{"formula": "lithium bismuthide (Li₃Bi)", "sg": "P6₃/mmc, no. 194", "case": "(101̄0) surface plane, 8.3-Å-thick slab", "xc": "HSE06", "calculated band gap [eV]": 0.38, "measured": "bulk Li3Bi (Fm-3m): band gap 0.7 eV (thermal gap)"}
{"formula": "ordered In₀.₅AlGa₀.₅O₃", "sg": "Cm, no. 8", "xc": "PBEsol", "calculated band gap [eV]": 2.43}
{"formula": "InGa₂P₃ (indium gallium phosphide)", "sg": "Cmc2₁, no. 36", "xc": "PBE+D3", "calculated band gap [eV]": 1.14}
{"formula": "ferroelectric lithium niobate", "xc": "PBE0@PBE", "calculated band gap [eV]": 6.15, "measured": "band gap 4.2 eV (trigonal, single crystal)"}
{"formula": "AgCoGaO₃ (silver cobalt gallium oxide)", "sg": "Pmn2₁, no. 31", "xc": "r2SCAN", "calculated band gap [eV]": 0.00}
{"formula": "RuIrGaAl intermetallic", "sg": "P4mm, no. 99", "xc": "MS2", "calculated band gap [eV]": 0.00}
{"formula": "ordered InTe₀.₇₅S₀.₂₅", "sg": "Pm, no. 6", "xc": "RPBE", "calculated band gap [eV]": 0.28}
{"formula": "Hf₃SSe₃Te₂", "sg": "Cm, no. 8", "xc": "LDA", "calculated band gap [eV]": 0.00}